Formula & Space group & System & Method & Remark & Result \\
\hline
delta-Al3Ni2 & - & shear strain of +0.75% between the [1-100] and [0001] directions & MACE-MPA-0 (machine-learned potential) & - & energy relative to the unstrained cell 0.214 meV/atom; shear stress 0.663 GPa \\
Hg2S2Se3Zn3 & #44 & - & PBEsol & - & shear modulus (Hill average) 21.47 GPa; Young's modulus (Hill average) 57.90 GPa; Poisson's ratio (Hill average) 0.348; longitudinal speed of sound in a polycrystal 3.802 km/s; transverse speed of sound in a polycrystal 1.836 km/s; elastic Debye temperature 214.7 K \\
Sc3ZrNi2 & P4/mmm & - & r²SCAN & - & density 5.196 g/cm³; mean distance to the nearest neighbour 2.801 Å; lattice constant a 3.169 Å; lattice constant c 10.93 Å; mean distance from the Ni site to its 13 nearest neighbours 2.893 Å \\
C4Si3Zr & #38 & - & LDA & - & computed smallest direct gap 1.530 eV \\
NaAgI6 & P-1 & +0.75% biaxial strain in the (001) plane & AM05 & doubtful: it relaxed to a cell whose proportions differ from the given one's by over 8% & electron effective mass 0.85 electron masses \\
GeHgLi2S2Se2 & #42 & (001) biaxial strain, ε∥ = +2%, ε⊥ = 0 & LDA & - & electron effective mass 0.16 electron masses \\
La2O7Si2 & #12 & - & LDA & doubtful: it includes the strain energy of another functional's geometry & formation energy -3.5 eV per atom \\
O6P4S & #14 & pressure: 2 GPa & HSE06+D3(BJ) & - & electron effective mass 1.14 electron masses \\
Al5PdY & #123 & - & PET-OMat-S (machine-learned potential) & - & shear modulus (Hill average) 55.39 GPa; Young's modulus (Hill average) 136.8 GPa; elastic constant C11 174.3 GPa; elastic constant C12 22.42 GPa; elastic constant C13 55.38 GPa; elastic constant C33 161.5 GPa \\
CdCl2O2Sn2 & #12 & - & LDA & - & formation energy -1.5 eV per atom \\
ordered Sn0.75Ge0.25O2 & #71 & -1.6% (001) biaxial strain & rigid-ion Morse (force field) & - & volume 11 Å³ per atom \\
Cr2B & Fddd & +3.6% biaxial strain in the (001) plane & SOGGA & - & density of states within about 0.4 eV of the Fermi level 0.871 states/eV per atom \\